Relaxed structures from a DFT study of interstitial C at the threading screw (c-type) dislocation in AlN (P63mc)

They can include metastable forms and reference structures, such as a clean host or a free molecule. Learned potentials proposed many of the starting structures, and made any amorphous part.

The defect in the dipole's cell (Al336CN336), relaxed in r2SCAN:
673
Lattice="17.0646 -18.8737 2.4891 20.2065 18.8737 -2.4891 0 0 9.9566" pbc="T T T"
N 26.65 11.657 -1.418
N 17.385 11.674 -1.338
N 15.876 14.322 -1.347
N 20.466 11.688 -1.209
N 23.562 11.678 -1.237
N 18.932 14.401 -1.112
N 22.026 14.393 -1.057
Al 14.226 9.907 -1.023
Al 26.677 9.853 -0.872
Al 15.792 7.234 -0.821
Al 17.352 9.889 -0.767
Al 15.809 12.545 -0.838
N 20.492 17.103 -0.812
Al 25.12 7.162 -0.738
Al 20.455 9.885 -0.654
Al 23.567 9.872 -0.689
Al 25.128 12.562 -0.677
Al 18.892 7.195 -0.642
Al 22.002 7.187 -0.613
Al 18.909 12.584 -0.631
Al 22.019 12.575 -0.578
Al 17.331 4.511 -0.548
Al 20.434 4.501 -0.453
Al 23.55 4.49 -0.501
Al 17.364 15.275 -0.536
Al 20.474 15.273 -0.403
Al 18.875 1.813 -0.218
Al 21.97 1.808 -0.199
N 31.285 1.919 -0.109
N 4.928 4.516 -0.116
Al 23.5 -0.881 0.144
Al 1.828 0.884 0.074
Al 4.916 0.882 0.081
Al 35.995 0.884 0.113
N 7.987 4.629 0.091
Al 14.1 -0.925 0.202
Al 7.951 0.928 0.246
Al 32.801 0.948 0.209
N 9.337 2.087 0.174
N 32.847 4.522 0.181
Al 26.571 -0.929 0.334
N 9.598 7.227 0.401
Al 15.755 -3.585 0.496
Al 25.057 -3.59 0.55
Al 6.465 3.602 0.473
N 11.151 9.912 0.546
N 11.065 -4.52 0.599
N 11.157 4.523 0.587
N 29.788 -4.461 0.687
Al 11.061 1.501 0.674
N 29.703 4.456 0.686
Al 12.657 -3.54 0.824
Al 7.982 6.362 0.804
N 12.705 7.223 0.762
Al 26.611 -6.298 0.901
Al 29.79 -1.427 0.862
Al 31.342 3.515 0.863
Al 9.451 3.784 0.88
N 28.186 7.158 0.882
N 14.255 9.912 0.879
Al 28.097 -3.659 0.951
N 12.865 1.974 1.038
N 26.637 9.854 1.028
N 7.984 -4.504 1.054
N 26.617 4.443 1.146
N 14.272 4.566 1.101
N 15.809 7.221 1.08
N 17.362 9.901 1.133
N 15.816 12.592 1.061
Al 11.128 -6.306 1.176
N 31.595 -1.963 1.17
N 9.57 -1.746 1.222
Al 11.115 6.321 1.167
N 25.085 7.162 1.159
N 20.452 9.891 1.247
N 23.547 9.88 1.212
N 25.1 12.581 1.226
Al 9.571 -9.021 1.316
Al 29.737 -6.269 1.27
N 4.915 -4.491 1.343
N 28.165 1.647 1.344
Al 29.778 6.24 1.273
N 18.894 7.185 1.259
N 21.989 7.178 1.288
Al 12.668 9.015 1.319
N 18.913 12.603 1.27
N 22.008 12.593 1.322
N 17.331 4.48 1.352
N 20.426 4.474 1.448
N 23.527 4.468 1.402
N 17.364 15.306 1.361
Al 8.021 -6.32 1.55
Al 9.568 -3.63 1.508
N 6.445 -1.785 1.523
Al 28.223 8.95 1.466
Al 14.221 11.701 1.47
N 20.467 15.298 1.496
Al 31.373 -3.69 1.612
N 34.48 -1.749 1.6
N 15.75 1.753 1.587
N 25.028 1.766 1.632
Al 28.205 3.555 1.584
Al 12.695 3.692 1.56
Al 26.664 6.263 1.645
Al 14.228 6.356 1.579
Al 15.783 9.017 1.622
N 3.375 -1.778 1.66
N 18.856 1.772 1.683
N 21.954 1.771 1.702
Al 25.109 8.962 1.721
Al 26.658 11.631 1.665
Al 17.346 11.688 1.744
Al 15.789 14.37 1.731
Al 17.324 6.303 1.818
Al 18.892 8.991 1.802
Al 22.001 8.984 1.838
Al 23.562 11.67 1.841
Al 6.479 -3.62 1.913
Al 15.757 3.612 1.921
Al 20.435 6.294 1.921
Al 23.547 6.287 1.873
Al 20.453 11.684 1.867
N 17.283 -0.929 1.998
N 20.404 -0.921 1.997
N 23.513 -0.927 2.046
N 1.824 0.923 1.976
N 4.92 0.928 1.987
N 35.984 0.931 2.01
Al 25.09 3.603 1.995
Al 18.899 14.383 1.963
Al 22.014 14.371 2.02
Al 3.374 -3.609 2.069
N 14.078 -0.977 2.122
N 7.957 0.938 2.11
N 32.777 0.998 2.138
Al 18.865 3.605 2.086
Al 21.975 3.601 2.108
N 26.604 -0.963 2.214
Al 7.894 -0.89 2.219
Al 32.883 -0.912 2.196
Al 10.674 -0.72 2.202
Al 14.117 0.949 2.193
N 18.886 -14.37 2.318
N 18.857 -3.61 2.267
N 21.971 -3.609 2.292
Al 4.912 -0.915 2.329
Al 29.308 0.666 2.332
Al 17.293 0.912 2.345
Al 26.509 0.887 2.305
Al 20.467 17.065 2.265
N 15.767 -14.366 2.402
N 20.423 -6.292 2.445
N 15.74 -3.621 2.392
Al 1.829 -0.911 2.365
Al 36.006 -0.907 2.359
Al 20.401 0.912 2.386
Al 23.49 0.912 2.394
N 10.976 0.997 2.434
N 6.484 3.626 2.379
N 17.324 -11.685 2.503
N 20.434 -11.672 2.478
N 18.874 -8.987 2.517
N 17.311 -6.301 2.492
N 23.538 -6.293 2.548
N 25.081 -3.619 2.45
N 23.529 -11.631 2.602
N 15.766 -9.005 2.626
N 21.981 -8.969 2.554
N 14.206 -11.678 2.677
N 25.101 -8.972 2.739
N 14.201 -6.349 2.689
N 12.63 -3.691 2.729
Al 15.724 -1.77 2.731
Al 18.848 -1.781 2.674
Al 21.953 -1.781 2.699
N 29.684 -1.051 2.666
Al 3.373 1.784 2.663
Al 34.427 1.782 2.744
N 9.556 3.705 2.738
N 8.029 6.34 2.705
Al 20.436 -15.291 2.843
N 26.647 -6.294 2.802
Al 25.044 -1.787 2.824
Al 6.448 1.789 2.767
N 31.299 3.671 2.776
Al 17.335 -15.291 2.856
N 12.636 -9.009 2.879
Al 20.413 -4.476 2.923
N 28.173 -3.636 2.852
Al 14.23 -15.286 3.008
Al 18.885 -12.594 3.022
N 11.068 -11.702 2.985
Al 17.315 -4.481 2.97
Al 23.512 -4.478 3.018
Al 9.496 1.858 3.038
Al 4.919 4.492 2.959
Al 15.782 -12.595 3.119
Al 21.978 -12.579 3.074
Al 17.335 -9.899 3.138
Al 20.428 -9.883 3.105
Al 18.875 -7.184 3.072
Al 21.969 -7.171 3.105
N 11.08 -6.32 3.077
N 11.156 6.295 3.069
Al 23.517 -9.856 3.224
N 9.53 -9.013 3.215
Al 15.785 -7.211 3.191
N 29.77 -6.271 3.17
Al 14.233 -4.549 3.176
Al 28.135 -1.821 3.205
Al 7.982 4.534 3.223
Al 32.906 4.53 3.223
N 29.733 6.269 3.177
N 12.703 8.994 3.221
Al 14.23 -9.898 3.316
Al 25.069 -7.177 3.287
Al 26.592 -4.494 3.3
Al 12.718 -1.969 3.32
Al 31.412 1.95 3.344
Al 12.677 -12.589 3.358
N 9.426 -3.736 3.378
N 28.191 8.961 3.368
N 14.254 11.696 3.37
Al 26.631 -9.859 3.477
Al 12.674 -7.22 3.473
N 7.959 -6.346 3.451
N 31.326 -3.598 3.497
N 12.662 3.532 3.458
N 28.059 3.673 3.466
N 14.242 6.286 3.473
N 26.608 6.302 3.549
Al 9.565 7.212 3.473
N 15.801 8.992 3.521
Al 11.119 -9.922 3.616
Al 28.179 -7.17 3.592
N 25.082 8.975 3.623
Al 11.119 9.912 3.628
N 26.639 11.649 3.566
N 17.366 11.688 3.642
N 15.829 14.383 3.622
Al 11.098 -4.532 3.664
Al 11.072 4.512 3.686
Al 29.742 4.475 3.733
N 17.338 6.277 3.718
N 18.901 8.981 3.701
N 21.995 8.981 3.739
N 23.554 11.686 3.742
Al 9.566 -7.232 3.835
Al 29.71 -4.495 3.763
N 6.438 -3.585 3.823
N 10.963 -1.374 3.8
N 15.773 3.569 3.812
N 20.435 6.276 3.821
N 23.526 6.274 3.775
N 20.459 11.692 3.769
N 29.628 1.379 3.887
N 25.055 3.578 3.901
Al 12.658 7.21 3.851
N 18.916 14.404 3.865
N 22.02 14.398 3.922
N 3.353 -3.58 3.969
N 18.87 3.577 3.984
N 21.965 3.575 4.007
Al 28.219 7.173 3.953
Al 14.221 9.904 3.958
N 7.914 -0.871 4.067
N 32.85 -0.854 4.104
N 14.107 0.868 4.107
Al 26.666 9.855 4.11
Al 15.79 12.581 4.13
Al 7.972 -4.61 4.17
Al 9.29 -2.067 4.201
Al 31.247 -1.82 4.152
N 4.897 -0.879 4.229
N 17.289 0.879 4.238
N 26.528 0.876 4.17
Al 14.187 4.498 4.154
Al 15.768 7.205 4.157
Al 25.093 7.198 4.242
Al 17.337 9.891 4.209
N 20.479 17.103 4.163
N 1.817 -0.88 4.264
N 35.985 -0.877 4.253
N 20.402 0.882 4.284
N 23.49 0.879 4.29
Al 12.435 1.769 4.263
Al 27.943 2.022 4.337
Al 26.613 4.564 4.254
Al 18.877 7.194 4.334
Al 20.446 9.888 4.325
Al 23.556 9.884 4.291
Al 18.901 12.586 4.347
Al 25.125 12.568 4.302
Al 4.911 -4.515 4.421
Al 17.299 4.501 4.427
Al 21.988 7.193 4.366
Al 22.013 12.58 4.401
Al 17.35 15.282 4.443
Al 20.417 4.501 4.525
Al 23.523 4.503 4.48
N 15.791 -1.827 4.627
N 18.873 -1.81 4.573
N 21.979 -1.809 4.598
Al 34.391 -1.802 4.64
N 3.405 1.813 4.563
Al 15.688 1.807 4.605
N 34.5 1.837 4.633
Al 20.468 15.275 4.575
N 20.443 -15.258 4.744
Al 3.364 -1.814 4.745
Al 6.444 -1.815 4.661
N 25.106 -1.807 4.715
N 6.537 1.814 4.669
Al 25.034 1.822 4.728
N 17.331 -15.257 4.756
N 20.429 -4.495 4.823
Al 18.839 1.812 4.752
Al 21.949 1.813 4.785
N 14.213 -15.244 4.904
N 18.888 -12.574 4.923
N 17.321 -4.509 4.869
N 23.551 -4.489 4.921
N 9.716 1.865 4.897
N 4.954 4.508 4.862
N 15.771 -12.572 5.019
N 21.996 -12.561 4.975
N 17.333 -9.895 5.038
N 20.44 -9.877 5.006
N 18.881 -7.193 4.972
N 21.992 -7.178 5.006
N 23.548 -9.858 5.124
N 15.785 -7.232 5.09
N 14.259 -4.625 5.072
N 28.314 -1.744 5.124
Al 17.328 -0.881 5.07
Al 20.418 -0.881 5.074
Al 23.518 -0.877 5.123
Al 1.848 0.885 5.053
Al 4.955 0.88 5.07
Al 36.034 0.888 5.077
N 8.067 4.529 5.114
N 32.934 4.618 5.117
Al 17.339 -17.087 5.16
N 12.656 -12.542 5.25
N 14.212 -9.884 5.215
N 25.111 -7.176 5.186
N 26.672 -4.477 5.197
N 12.906 -2.087 5.154
Al 14.292 -0.928 5.228
Al 8.145 0.924 5.175
Al 33.019 0.931 5.246
N 31.622 2.082 5.173
Al 18.874 -3.578 5.346
Al 26.627 -0.85 5.267
Al 18.889 -14.392 5.396
N 26.667 -9.868 5.376
N 12.646 -7.223 5.376
Al 21.974 -3.574 5.371
N 9.614 7.22 5.371
Al 15.788 -14.393 5.482
N 11.089 -9.91 5.518
N 28.223 -7.178 5.492
Al 20.427 -6.274 5.524
Al 15.779 -3.6 5.457
Al 25.074 -3.562 5.544
Al 6.49 3.586 5.469
N 11.157 9.924 5.528
Al 17.34 -11.697 5.582
Al 20.433 -11.683 5.556
Al 18.884 -8.985 5.594
Al 21.977 -8.967 5.636
Al 17.333 -6.289 5.567
Al 23.529 -6.267 5.629
N 11.086 -4.522 5.564
N 11.179 4.519 5.579
N 29.728 4.457 5.631
Al 23.519 -11.656 5.69
Al 15.795 -9.009 5.706
N 9.537 -7.223 5.736
N 29.77 -4.493 5.658
Al 11.18 -1.505 5.652
Al 29.926 1.512 5.7
N 12.702 7.216 5.748
Al 14.239 -11.682 5.751
Al 25.082 -8.965 5.818
Al 14.262 -6.361 5.781
Al 9.586 3.538 5.802
Al 8.025 6.309 5.776
Al 26.634 -6.263 5.879
Al 12.791 -3.785 5.859
Al 28.18 -3.545 5.915
Al 31.472 3.769 5.889
N 28.189 7.171 5.856
N 14.255 9.916 5.858
Al 12.675 -9.014 5.957
N 9.377 -1.975 6.013
N 14.258 4.499 6.037
N 26.649 9.876 6.011
N 15.829 12.594 6.029
Al 11.122 -11.706 6.07
Al 11.127 -6.322 6.142
N 7.97 -4.568 6.074
N 31.274 -1.827 6.085
N 15.801 7.206 6.053
N 25.085 7.182 6.145
N 17.361 9.895 6.107
N 12.673 1.743 6.205
N 28.108 1.86 6.17
N 26.621 4.499 6.163
Al 11.114 6.303 6.157
Al 29.778 6.252 6.248
N 18.894 7.185 6.235
N 20.454 9.891 6.226
N 23.55 9.888 6.192
N 18.921 12.599 6.248
N 25.113 12.592 6.202
Al 9.573 -9.017 6.292
Al 29.729 -6.266 6.264
N 4.911 -4.483 6.322
N 17.33 4.486 6.329
N 21.99 7.181 6.267
Al 12.671 9.013 6.298
N 22.016 12.594 6.301
N 17.4 15.309 6.349
Al 29.664 -1.037 6.369
N 20.43 4.476 6.426
N 23.528 4.471 6.379
Al 28.23 8.963 6.446
Al 14.23 11.71 6.442
Al 9.546 -3.694 6.535
Al 31.302 -3.616 6.533
N 34.424 -1.761 6.538
N 15.8 1.782 6.509
Al 12.674 3.626 6.49
Al 14.223 6.314 6.531
N 20.488 15.298 6.475
Al 8.014 -6.359 6.553
N 3.384 -1.773 6.646
N 6.491 -1.754 6.557
N 25.086 1.758 6.622
Al 28.192 3.615 6.65
Al 26.663 6.3 6.649
Al 15.78 9.008 6.595
Al 26.682 11.664 6.643
N 18.873 1.777 6.653
N 21.973 1.773 6.683
Al 25.114 8.98 6.705
Al 17.353 11.682 6.719
Al 15.826 14.358 6.71
Al 17.325 6.306 6.796
Al 18.893 8.99 6.778
Al 22.004 8.986 6.816
Al 20.461 11.682 6.846
Al 23.573 11.678 6.819
Al 6.484 -3.614 6.892
Al 15.764 3.618 6.898
Al 20.437 6.295 6.899
Al 23.549 6.29 6.853
Al 18.923 14.375 6.944
N 17.325 -0.927 6.976
N 20.418 -0.92 6.974
N 23.509 -0.925 7.017
N 1.852 0.924 6.953
N 4.965 0.93 6.965
N 36.034 0.935 6.978
Al 25.093 3.603 6.973
Al 22.033 14.372 6.999
N 17.366 -17.056 7.056
Al 3.375 -3.605 7.052
N 14.287 -0.939 7.093
N 26.582 -0.926 7.138
N 33.035 0.947 7.093
N 8.168 0.977 7.094
Al 18.871 3.608 7.06
Al 21.981 3.603 7.09
N 18.871 -3.61 7.247
Al 8.123 -0.95 7.165
Al 32.906 -0.874 7.213
N 30.266 0.54 7.2
Al 11.569 0.715 7.183
Al 14.349 0.889 7.203
Al 20.512 17.066 7.242
N 18.901 -14.37 7.296
N 21.98 -3.609 7.271
Al 1.832 -0.91 7.341
Al 4.946 -0.912 7.311
Al 35.99 -0.904 7.323
Al 17.332 0.915 7.319
Al 26.672 0.943 7.308
N 15.791 -14.362 7.381
N 20.431 -6.295 7.424
N 15.762 -3.623 7.364
N 25.093 -3.6 7.437
N 11.265 -1.002 7.414
Al 20.42 0.914 7.362
Al 23.528 0.914 7.369
N 6.506 3.623 7.364
N 17.336 -11.682 7.481
N 20.447 -11.676 7.457
N 18.882 -8.989 7.495
N 21.993 -8.977 7.534
N 17.321 -6.303 7.468
N 23.546 -6.289 7.527
N 23.556 -11.659 7.586
N 15.776 -8.995 7.606
Al 3.4 1.784 7.638
N 14.231 -11.648 7.651
N 25.111 -8.969 7.716
N 14.217 -6.335 7.682
N 12.687 -3.705 7.718
Al 18.87 -1.781 7.657
Al 21.96 -1.779 7.679
Al 6.52 1.771 7.702
N 31.334 3.631 7.73
N 9.614 3.69 7.707
N 8.043 6.351 7.667
Al 17.352 -15.291 7.837
Al 20.454 -15.292 7.822
N 26.666 -6.272 7.772
N 28.228 -3.539 7.805
Al 15.795 -1.787 7.753
Al 25.045 -1.757 7.789
Al 34.513 1.785 7.777
N 12.642 -8.999 7.858
Al 17.328 -4.487 7.945
Al 20.422 -4.479 7.902
Al 4.931 4.485 7.941
Al 14.257 -15.278 7.978
Al 18.894 -12.594 8.002
N 11.084 -11.692 7.975
N 11.085 -6.295 8.043
Al 23.523 -4.473 7.998
Al 12.746 -1.859 8.02
Al 31.482 1.754 8.001
Al 15.794 -12.588 8.094
Al 21.992 -12.586 8.056
Al 17.341 -9.897 8.118
Al 20.436 -9.886 8.084
Al 18.881 -7.186 8.051
Al 21.978 -7.175 8.083
N 11.161 6.318 8.059
Al 23.533 -9.87 8.2
N 9.536 -8.994 8.194
Al 15.796 -7.206 8.179
N 29.779 -6.228 8.168
Al 14.262 -4.533 8.203
Al 28.06 -1.704 8.234
Al 8.01 4.549 8.152
Al 32.908 4.483 8.246
N 29.735 6.206 8.15
N 12.708 9.007 8.197
Al 14.242 -9.88 8.298
Al 25.084 -7.167 8.259
Al 26.633 -4.459 8.251
C 29.412 -0.05 8.302
Al 9.525 1.967 8.296
N 28.197 8.938 8.346
N 14.264 11.696 8.342
Al 12.719 -12.537 8.35
Al 12.678 -7.209 8.447
N 8 -6.289 8.448
N 31.408 -3.554 8.439
N 9.579 -3.534 8.433
N 12.816 3.733 8.36
N 14.283 6.342 8.433
Al 26.638 -9.863 8.453
N 28.198 3.412 8.544
N 26.646 6.226 8.544
Al 9.567 7.218 8.455
N 15.814 9.009 8.496
Al 11.122 -9.908 8.599
Al 28.191 -7.15 8.573
Al 11.144 4.529 8.645
N 25.099 8.955 8.603
Al 11.121 9.911 8.603
Al 11.169 -4.514 8.662
Al 29.761 -4.418 8.738
N 17.352 6.286 8.699
N 18.912 8.978 8.68
N 22.003 8.976 8.717
Al 9.584 -7.212 8.826
N 6.47 -3.571 8.783
N 11.28 1.37 8.78
N 15.805 3.582 8.808
Al 29.809 4.395 8.75
N 20.446 6.274 8.799
N 23.54 6.263 8.751
Al 12.676 7.225 8.817
N 3.376 -3.579 8.95
N 25.071 3.549 8.864
Al 28.235 7.14 8.941
N 18.89 3.577 8.96
N 21.981 3.573 8.988
Al 8.055 -4.502 9.128
N 8.135 -0.867 9.079
N 33.09 -0.819 9.082
N 14.33 0.869 9.05
Al 9.802 -1.771 9.236
N 1.854 -0.879 9.239
N 4.958 -0.877 9.204
N 36.058 -0.867 9.221
N 26.578 0.825 9.224
N 17.346 0.879 9.218
Al 12.951 2.064 9.182
Al 26.687 4.429 9.219
Al 14.269 4.606 9.154
Al 31.63 -1.852 9.299
N 30.254 -0.664 9.255
N 20.422 0.88 9.261
N 23.508 0.87 9.264
Al 4.944 -4.504 9.397
Al 28.307 1.547 9.372
N 3.376 1.815 9.537
Al 6.554 -1.809 9.575
N 18.847 -1.809 9.558
N 21.96 -1.812 9.579
N 6.456 1.829 9.598
Al 15.797 1.813 9.648
N 17.344 -15.257 9.737
N 20.456 -15.258 9.721
Al 3.407 -1.811 9.714
N 15.712 -1.812 9.655
N 25.059 -1.83 9.694
Al 34.515 -1.798 9.658
Al 25.078 1.797 9.686
N 34.427 1.825 9.679
N 17.296 -4.502 9.848
N 20.415 -4.496 9.802
N 14.233 -15.252 9.882
N 18.889 -12.572 9.901
N 23.53 -4.503 9.897
N 12.532 -1.865 9.879
N 15.774 -12.568 9.994
N 22 -12.567 9.955
N 17.324 -9.886 10.017
N 20.436 -9.878 9.985
N 18.869 -7.189 9.952
N 21.983 -7.182 9.982
Al 17.367 -17.09 10.142
N 23.544 -9.863 10.098
N 15.759 -7.204 10.075
N 14.179 -4.526 10.094
N 26.631 -4.547 10.149
N 28.091 -1.954 10.114
Al 17.291 -0.879 10.06
Al 20.403 -0.882 10.053
N 12.663 -12.574 10.247
N 14.206 -9.886 10.196
N 25.097 -7.194 10.159
N 12.631 -7.217 10.346
Al 18.858 -3.578 10.324
Al 21.961 -3.578 10.348
Al 18.897 -14.391 10.374
N 26.667 -9.865 10.354
Al 15.796 -14.387 10.457
Al 20.435 -11.684 10.534
N 11.085 -9.922 10.496
N 28.222 -7.175 10.474
Al 17.321 -6.282 10.55
Al 20.419 -6.275 10.501
Al 17.339 -11.691 10.56
Al 18.879 -8.983 10.573
Al 21.974 -8.97 10.611
Al 23.52 -6.277 10.603
Al 14.239 -11.689 10.738
Al 23.524 -11.659 10.659
Al 15.783 -8.995 10.686
N 9.54 -7.221 10.723
Al 25.075 -8.975 10.794
Al 14.219 -6.308 10.754
Al 12.669 -9.01 10.935
Al 11.117 -11.727 11.043
N 17.338 -17.058 12.043
